{"formula": "B1 cadmium(II) oxide (0 0 1) surface", "case": "7.0 Å thin film", "xc": "MACE-MPA-0 (machine-learned potential)", "surface energy σ [J m-2]": 0.53, "experimental value": "CdO (Fm-3m): mean surface energy = 0.5 J/m² (rough surface enthalpy from heat of dissolution of powder, heat of solution calorimetry)"}